| Formula | Symmetry | System | Method | Remark | Result |
|---|---|---|---|---|---|
| TiRuNi3In3 | Amm2, orthorhombic | - | DFT (LDA) | - | density of states within about 0.2 eV of the Fermi level 0.695 states/eV per atom |
| In8Al2As8BiSb | Pm | - | r2SCAN+rVV10 | doubtful: it includes the strain energy of another functional's geometry | formation energy -0.31 eV/atom |
| Ba2Mo2CO5 | P4/mmm, tetragonal | - | DFT-r2SCAN | - | volume 13.4 Å³/atom |
| TaMoO5 | Pmma, orthorhombic | - | PET-MAD-S 1.6 (machine-learned potential) | - | volume 12.3 Å³/atom |
| Sr6AlInO2 | Fm-3m, cubic | +1.5% biaxial strain parallel to (001) | PET-MAD-S 1.6 (machine-learned potential) | - | volume 28.7 Å³/atom |
| Fe4P5O13 | P-1 | - | DFT-HSE06 | not the ground state; doubtful: the cells may be in different spin or electronic states, so their differences needn't come from the stated change | largest spin moment on one atom 4.148 μB |
| Pd3Ni3Ag2AuGa6 | R3, rhombohedral | - | PET-OMat-S (machine-learned potential) | - | volume 16.0 Å³/atom |
| Zr4CN | I-4m2 | - | MACE-MPA-0 (machine-learned potential) | - | bulk modulus 143 GPa |
| Fe3Ni | P2/m, monoclinic | +1% axial strain in the [100] direction | DFT-PBEsol | - | density of states within about 0.2 eV of the Fermi level 1.004 states/eV per atom; mean Fermi velocity 2.702 10⁵ m/s; spin polarisation near the Fermi level -39.59 %; largest spin moment on one atom 2.473 μB; energy relative to the unstrained cell 0.967 meV/atom; uniaxial stress, positive in tension 3.345 GPa |
| pyrite-type silicon diphosphide | Pa-3, cubic | - | TM | - | formation energy -0.21 eV/atom |
| TiVO4 | Pmc2_1, orthorhombic | constrained to the NbVO4 lattice | DFT-HSE06 | - | largest spin moment on one atom 0.838 μB |
| Y3SiC | Pm-3m, cubic | - | WC | - | calculated band gap 0.00 eV |